tetragonal PbSiO4 in I-4, #82; HSE06; volume: 18.6 Å^3/atom
tetragonal Ca2CuAuO4 in P4/mmm, #123; mBEEF; volume: 14.3 Å^3/atom
tetragonal CsK4CuO2Se in P4/mmm, #123, -1.5% uniaxial strain along [001]; PBEsol; volume: 28.2 Å^3/atom
Cd2SeTe in I-42d, at 1 GPa; r2SCAN+SOC; volume: 31.2 Å^3/atom